DFT results

1. F-decorated O vacancy near the interface of amorphous HfO2 on amorphous InGaZnO4, 1.1 Å into the amorphous HfO2 from interface 1: DFT-r2SCAN (remark: one site in one model; a nearby site is lower; a lower state of another sort isn't counted; a lower structure may be missing; includes a wider rearrangement of the stack; not checked against measurements) binding energy (positive if bound) relative to interstitial F 5.5 Å into the amorphous HfO2 (Fermi level at the VBM of amorphous InGaZnO4) 2.97 eV, binding energy (positive if bound) relative to interstitial F 5.5 Å into the amorphous HfO2 (Fermi level at mid-gap of amorphous InGaZnO4) 2.97 eV
2. amorphous In-Ga-Zn-O (In:Ga:Zn = 5:1:6), H atom (neighbours Zn at 1.60 Å (which has 3 O), In at 1.96 Å (4 O); nearest O at 2.53 and 2.81 Å) at an O vacancy holding one H (charge -1; as H on metal; the missing O was bonded to 3 In and 1 Zn; nearest metals Zn at 1.7 Å, In at 1.9 Å, In at 2.7 Å, Zn at 3.1 Å and In at 3.2 Å): DFT-r2SCAN (remark: such values missed their lab check, which had only other elements; a learned potential made the glass; metals trap two of the electrons, and in HSE06 such forms are almost never as stable as charge +1) quadrupole coupling C_Q of ²H 0.081 MHz, field-gradient asymmetry η 0.07
3. the second transition state in the aqueous cleavage of the Si-Si bond of Si(SiH3)F2-SiH3 (a cluster model of silicon) by water, 2 further explicit waters, in pure water, associative path; at this point: Si-Si breaks and 2 H transfers: B3LYP-D4/C-PCM Si-Si distance (bond to the leaving group) 3.422 Å, magnitude of the imaginary frequency 88 cm-1
4. β-Ga2O3 (C2/m), C_O-Sn_Ga complex, charge 0, spin 1/2, on the Ga site with 6 O at a mean 2.00 Å and the O site with 3 Ga at a mean 1.87 Å, about Cs symmetry, nucleus: O with 3 Ga at 1.84 to 1.97 Å, 2.95 Å from the atom with the most spin: DFT-HSE06 (remark: this charge is never the stable one) net p spin on the atom (in its PAW sphere) 0.022 electrons